We ran r2SCAN+rVV10 on C10H6BrNO2 (P-1) and found that its elastic constant C44 is 12.4 GPa, its elastic constant C55 is 4.2 GPa, its elastic constant C66 is 5.9 GPa, its elastic constant C14 is 2.1 GPa, its elastic constant C15 is -0.1 GPa and its elastic constant C16 is 0.8 GPa.
When CoGeB2O6 (R-3) is calculated with r2SCAN+U, the elastic constant C11 is 421 GPa, the elastic constant C12 is 141 GPa, the elastic constant C13 is 94.9 GPa, the elastic constant C33 is 241 GPa, the elastic constant C44 is 69.1 GPa and the elastic constant C14 is 18.1 GPa.
We ran DFT-r2SCAN on AgRh2Mg3 (Cmmm) and found that its elastic constant C44 is 72.4 GPa, its elastic constant C55 is 69.5 GPa and its elastic constant C66 is 47.2 GPa.
When MoTaS4 (Pm) is calculated with r2SCAN+rVV10, the elastic constant C11 is 221 GPa, the elastic constant C12 is 53.7 GPa, the elastic constant C13 is 8.8 GPa, the elastic constant C22 is 225 GPa, the elastic constant C23 is 8.7 GPa and the elastic constant C33 is 51.2 GPa.
We ran DFT-r2SCAN on Nd3MnGaS7 (P63) and found that its elastic constant C11 is 110 GPa, its elastic constant C12 is 35.3 GPa, its elastic constant C13 is 48.4 GPa, its elastic constant C33 is 72.5 GPa and its elastic constant C44 is 39.5 GPa.
We ran DFT-r2SCAN on ordered Sr0.5Ca0.5Ga (Amm2) and found that its elastic constant C44 is 25.0 GPa, its elastic constant C55 is 20.3 GPa and its elastic constant C66 is 30.8 GPa.
We ran DFT-r2SCAN on TiInCuSe3 (Cmcm) and found that its elastic constant C44 is 9.8 GPa, its elastic constant C55 is 28.9 GPa and its elastic constant C66 is 24.9 GPa.
We ran DFT-r2SCAN on RhNiYSi2 (I-4m2) and found that its elastic constant C11 is 243 GPa, its elastic constant C12 is 86.9 GPa, its elastic constant C13 is 117 GPa, its elastic constant C33 is 252 GPa, its elastic constant C44 is 97.2 GPa and its elastic constant C66 is 73.2 GPa.
We ran r2SCAN+rVV10 on BaAl2Te2Se2 (Cccm) and found that its elastic constant C11 is 75.8 GPa, its elastic constant C12 is 18.3 GPa, its elastic constant C13 is 14.2 GPa, its elastic constant C22 is 43.1 GPa, its elastic constant C23 is 15.0 GPa and its elastic constant C33 is 46.0 GPa.
When Mo3ThK2O12 (C2/c) is calculated with DFT-r2SCAN, the elastic constant C44 is 27.1 GPa, the elastic constant C55 is 18.4 GPa, the elastic constant C66 is 23.4 GPa, the elastic constant C15 is -9.9 GPa, the elastic constant C25 is -1.8 GPa and the elastic constant C35 is -0.1 GPa.
When K4SiO4 (P21/c) is calculated with DFT-r2SCAN, the elastic constant C11 is 69.6 GPa, the elastic constant C12 is 32.6 GPa, the elastic constant C13 is 29.9 GPa, the elastic constant C22 is 68.6 GPa, the elastic constant C23 is 14.5 GPa and the elastic constant C33 is 63.6 GPa.
When Al4Zn2La (Cmmm) is calculated with DFT-r2SCAN, the elastic constant C44 is 60.1 GPa, the elastic constant C55 is 48.6 GPa and the elastic constant C66 is 56.2 GPa.
We ran DFT-r2SCAN on CoZr (Pnma) and found that its elastic constant C44 is 58.4 GPa, its elastic constant C55 is 45.5 GPa and its elastic constant C66 is 69.7 GPa.
We ran DFT-r2SCAN on Ir2MnMo (P4/mmm) and found that its elastic constant C11 is 394 GPa, its elastic constant C12 is 175 GPa, its elastic constant C13 is 189 GPa, its elastic constant C33 is 455 GPa, its elastic constant C44 is 197 GPa and its elastic constant C66 is 229 GPa.
When KHgSbS3 (C2/c) is calculated with r2SCAN+rVV10, the elastic constant C11 is 35.6 GPa, the elastic constant C12 is 21.5 GPa, the elastic constant C13 is 16.9 GPa, the elastic constant C22 is 28.0 GPa, the elastic constant C23 is 8.6 GPa and the elastic constant C33 is 45.5 GPa.
When TaW (Imma) is calculated with DFT-r2SCAN, the elastic constant C11 is 395 GPa, the elastic constant C12 is 202 GPa, the elastic constant C13 is 173 GPa, the elastic constant C22 is 381 GPa, the elastic constant C23 is 200 GPa and the elastic constant C33 is 370 GPa.
We ran DFT-r2SCAN on RuLaO4F (C2/m) and found that its elastic constant C11 is 66.4 GPa, its elastic constant C12 is 22.6 GPa, its elastic constant C13 is 40.6 GPa, its elastic constant C22 is 119 GPa, its elastic constant C23 is 26.8 GPa and its elastic constant C33 is 92.8 GPa.
When Pd2NiTe2 (Ibam) is calculated with DFT-r2SCAN, the elastic constant C11 is 143 GPa, the elastic constant C12 is 69.3 GPa, the elastic constant C13 is 78.5 GPa, the elastic constant C22 is 103 GPa, the elastic constant C23 is 98.4 GPa and the elastic constant C33 is 182 GPa.
When Al4GaCu3La2 (P-4m2) is calculated with DFT-r2SCAN, the elastic constant C11 is 166 GPa, the elastic constant C12 is 32.1 GPa, the elastic constant C13 is 67.1 GPa, the elastic constant C33 is 129 GPa, the elastic constant C44 is 55.4 GPa and the elastic constant C66 is 43.9 GPa.
We ran DFT-r2SCAN on La4FeZn (C2/c) and found that its elastic constant C11 is 59.5 GPa, its elastic constant C12 is 22.0 GPa, its elastic constant C13 is 23.9 GPa, its elastic constant C22 is 52.7 GPa, its elastic constant C23 is 16.0 GPa and its elastic constant C33 is 40.9 GPa.
When Ba2Gd2Co4O11 (P2/m) is calculated with r2SCAN+U, the elastic constant C46 is -0.3 GPa.
We ran r2SCAN+rVV10 on C6H12N2O4Pd (P-1) and found that its elastic constant C45 is -0.5 GPa, its elastic constant C46 is 0.3 GPa and its elastic constant C56 is -3.4 GPa.
We ran r2SCAN+U on FeMgP2O7 (P-1) and found that its elastic constant C45 is -12.7 GPa, its elastic constant C46 is 1.4 GPa and its elastic constant C56 is -2.0 GPa.
We ran DFT-r2SCAN on CrTaP4 (Cm) and found that its elastic constant C46 is 16.5 GPa.